DFT results

crystal & space group & system & method & remark & result \\
\hline
SrHN & Pnma & (010) surface, 9.7 Å film & vdW-DF-cx & - & valence band maximum below the vacuum level 3.0 eV \\
Zr2SbO2 & Fmmm & - & DFT (r2SCAN) & - & mean atomic volume 16 A^3/atom \\
tetragonal As2 Ba1 Li2 & I4/mmm, no. 139 & (100) surface, 13.5 Å film & HSE03 & - & electron affinity (EA) 2.2 eV \\
orthorhombic Bi1 Hf1 Ti1 & Pnma, no. 62 & neutral bismuth monovacancy, 24-atom cell & DFT (r2SCAN) & - & mean outward relaxation of the nearest neighbours around the defect -0.414 Å; greatest distance moved by any host atom 2.194 Å \\
Cd5ZnSe3Te3 & P3m1 & P substituting for Te (site 2 of 3), 1 in 9 & DFT (r2SCAN) & - & substitution energy 1.7 eV \\
pyrite-type SiN2 & - & (110) surface, 7.9 Å film & non-SCC DFTB (tight binding) & doubtful: the cell isn't fully relaxed & surface energy per unit area -0.6 J/m2 \\
tetragonal La1 Mg2 Zn2 & I4/mmm, no. 139 & - & rMS-RPBEl & - & DOS within ~0.2 eV of EF 0.833 states/eV per atom \\
hexagonal C2 Si1 Ti2 W1 & P6_3/mmc, no. 194 & bismuth-for-silicon substitution, 1 in 8 & HSE12s & - & DOS within ~0.4 eV of EF 0.368 states/eV per atom \\
cubic Pt1 Zn2 Zr1 & F-43m, no. 216 & - & v2-sregTM & - & DOS within ~0.2 eV of EF 0.406 states/eV per atom; Fermi-surface average of vF 3.571 10⁵ m/s \\
tetragonal As1 La2 Se1 & I4_1/amd, no. 141 & neutral selenium monovacancy, 32-atom cell, from the pure elements & hybrid DFT (HSE06) & doubtful: it includes the strain energy of another functional's geometry & energy of formation 4.9 eV \\
trigonal Cr1 F6 Tl2 & P-3m1, no. 164 & - & r2SCAN+rVV10 & doubtful: it includes the strain energy of another functional's geometry & heat of formation -2.5 eV/atom \\
rhombohedral Co1 Rh4 & R-3m, no. 166 & (10-11) surface, 4.6 Å film & DFT (PBEsol) & - & electron work function 5.1 eV \\